Compound; Symmetry; Case; Theory; Remark; Result
rutile TiO2; -; (100) film clamped to the lattice of MoO2, space group C2, the ideal rutile cell's axes; DFT (LDA); "the same calculation in r2SCAN+rVV10 missed its lab check; one mode may be slightly unstable; r2SCAN+rVV10 missed a lab check of how strain shifts anatase's soft mode; undoped rutile TiO2 comes out much too soft"; "a-axis soft-mode frequency 159 cm-1; frequency of the soft mode polarized along b 126 cm-1; soft phonon frequency for polarization along c 170 cm-1; fractional soft-mode contribution to ε_ion along a 0.93; fraction of the b-axis ionic permittivity due to the soft mode 0.28; soft-mode share of the c-axis lattice permittivity 0.99"
the gas-phase ion-pair formation e⁻ + RhCl2(OH) → RhCl2⁺ + OH⁻ + e⁻; -; -; ωB97M-V//ωB97X-D3(BJ); "not checked against measurements; a ground state's spin is unsure"; minimum energy thermochemically required for the reaction at 0 K 10.73 eV
polar orthorhombic HfO2 doped with 6.25% Si (cation-site basis), dopant-ordered by filling adjacent cation planes perpendicular to the Pca2_1 c axis in turn; -; stress-free Hf30Si2O64 supercell, lowest-barrier unconstrained polarization reversal pathway found in 32 f.u.; HSE06 on r²SCAN+rVV10 geometries; not checked against measurements; switching barrier Eb 19.5 meV per formula unit
CH3O(a) → HCHO(a) + H(a) on the Al-terminated (110) face of Al3Ta; -; -; RPBE//rev-vdW-DF2; -; activation barrier relative to the adsorbed reactant 2.13 eV
cubic GaAs; -; As vacancy, defect charge +1, conc. 1E20 cm-3, temp. 300 K, relaxation-time approx., w/o free-carrier scattering; r²SCAN + T-matrix and Boltzmann transport; "this method missed its lab check on dopants that give free carriers; the defect's scattering is probably a little low; a lower structure may have been missed; this charge state may not be the stable one"; "cut-off frequency below which phonon modes account for 50% of the lattice heat conduction 1.1 THz; MFP below which phonons contribute 50% of the lattice thermal conductivity 200 nm"
Pb2ZrTiO6; No. 160; substitutional P impurity at the Pb site (P_Pb), site 3a, first coordination shell 9 × O, average site–O distance 2.77 Å; DD-RSH-CAM; this charge state isn't settled; "nearest-neighbor P-O distance (charge state +3) 1.50 Å; displacement of P from the lattice site in charge state +3 1.10 Å; nearest-neighbor P-O distance (charge state +1) 1.63 Å; displacement of P from the lattice site in charge state +1 0.81 Å; nearest-neighbor P-O distance (charge state 0) 1.62 Å; displacement of P from the lattice site in charge state 0 0.76 Å"
wurtzite GaN; No. 186; interstitial H atom complexed with a substitutional F impurity at the N site (H_i–F_N), charge +1, C1 symmetry, local vibrational mode: the highest of 4; DFT (r2SCAN); -; "harmonic frequency shift on replacing the defect's hydrogen with deuterium -544.4 cm-1; harmonic H/D frequency ratio with the defect's H replaced by D 1.403"
polar orthorhombic (Pca21) HfO2 with Gd on 6.25% of the cation sites, Sc on 6.25% of the cation sites and compensating vacancies on 3.12% of the O sites; -; stress-free, one quasi-random Hf28Gd2Sc2O62 cell; DFT (LDA); -; "direction-averaged clamped-strain static permittivity 21.5; static relative permittivity εr along the long axis a at constant strain 19.2; static dielectric constant along b at fixed strain 22.3; polar-axis (c) static dielectric constant, strain-clamped 22.9"
4H-SiC; No. 186; interstitial B atom (B_i), M_tot = 0 μ_B at q = +3, M_tot = 1 μ_B at q = +2, metastable state at q = +2; DFT (r2SCAN); "one vibration describes it poorly; from an extrapolated curve; such values missed their lab check"; Huang–Rhys factor in charge state +2, starting from the geometry of charge state +3 26
bare Si(001)-2×1 surface; -; reaction GeH3CH3(g) → GeH2CH3* + H* (dissociative adsorption) at neighbouring atoms of two dimers in one row (bare Si and bare Si), 2.36 nm² slab cell; r²SCAN+rVV10; "not checked against measurements; other bonds change too; the product isn't quite the equation's"; reaction energy relative to the separated reactants -2.05 eV
the gas-phase dissociative ionization e⁻ + SiClI → SiI + Cl⁺ + 2 e⁻; -; -; B2GP-PLYP-D3(BJ)//ωB97X-D3(BJ); not checked against measurements; minimum energy thermochemically required for the reaction at 0 K 17.12 eV
Mo(110), with half a layer of O in threefold hollows (2×1); -; "C atom (bonded to 2 H and 2 C; C-C 1.52 Å; one of 3 alike) of intact adsorbed HexSH, coverage 0.89 per nm²"; r²SCAN on r²SCAN+rVV10 geometries; at best metastable, as a reacted form is lower; "net Bader charge of the carbon atom in the ground state 0.10 e; CLS_max − CLS_min for C 1s over like atoms (initial state) 0.22 eV"
the aqueous cleavage of the B-O bond of [B(OH)F2-OSiH3]⁻ (a cluster model of borosilicate glass) by HF2⁻; -; 3 further explicit waters, etchant at 1 mol/L, dissociative path; r²SCAN-D4/SMD//B3LYP-D4; "this method missed its lab check; in ωB97M-V/SMD it lies below a neighboring minimum, so is no barrier from that side; continuum solvation is poor at so high a charge"; Gibbs energy of the first transition state relative to the separated reactants (B-O breaks and H transfer, 25 °C) 74.9 kJ/mol
4H-SiC:Te (P63mc, 1.56% of Si sites, [Te] = 7.6×10²⁰ cm⁻³); -; ordered array of neutral impurities on hexagonal (h) sites, 4 nearest-neighbor C, pure host's r2SCAN lattice, local symmetry 3m, spin-orbit coupling neglected; TASK on r²SCAN geometries; "not checked against measurements; another form is close in energy, and other methods may prefer it; one dopant per cell can't show mixed charge states"; free carriers per dopant in the host bands 0.00
gaseous PdF4; -; name: palladium tetrafluoride; ωB97M-V without VV10//ωB97X-D3(BJ); not checked against measurements; isotropic static electronic polarizability 7.88 Å³
Σ3(552)/(112)[1-10] asymmetric tilt boundary of body-centered cubic niobium; -; -; RPBE; not checked against measurements; ideal work of separation 3.20 J/m2